formula  space group  case  functional  remark  result
h-BN  P63/mmc  B on N's site next to Mg on B's site, at the measured lattice, charge -1, atom: B with 3 B at 1.62 to 1.87 Å, part of the defect  HSE06 ΔSCF on r²SCAN geometries  such values missed their lab check, which had only other elements  B 1s binding energy shift with respect to the pristine bulk -3.51 eV
non-crystalline Ga-Zn oxide of metal composition Ga:Zn = 1:2  -  O atom (bonded to 2 Ga and 1 Zn at 1.89 to 2.07 Å), non-defective cell, melt-quench realization 7  HSE06 on r²SCAN geometries  such values missed their lab check; a learned potential made the glass  ¹⁷O quadrupole coupling constant (C_Q) 4.45 MHz
decomposition of surface-bound MoOCl4 to surface-bound MoCl4 and O on Mo(321) with 7.2 coadsorbed CH3 per nm²  -  cell cross-section 1.11 nm^2  r²SCAN+rVV10//rev-vdW-DF2  the same calculation in rev-vdW-DF2 missed its lab check on clean surfaces' barriers; the barrier may be too high, as the path starts above the reactants' lowest state; the layer rearranges into a higher form than its reference, and a lower one may exist; the search may have missed a lower arrangement of the layer; the clean surface's value is doubtful  transition-state energy relative to that on the clean surface, both referenced to the gas phase 5.10 eV
reaction AlH(CH3)2* → Al(CH3)2* + H* on Al-terminated γ-TiAl(110) precovered with 17.5 F per nm²  -  cell cross-section 1.37 nm^2  harmonic transition-state theory on rev-vdW-DF2  this method missed its lab check on clean surfaces' barriers; the layer has a lower arrangement that the search missed; the barrier may be too high, as the path starts above the reactants' lowest state; the surface itself rearranges; the layer rearranges into a higher form than its reference, and a lower one may exist; the search may have missed a lower arrangement of the layer; may include a further rebuilding of the surface; any barrier to entering the layer is left out  log10 of the reactive uptake coefficient at 300 °C, excluding site blocking by the layer -4.6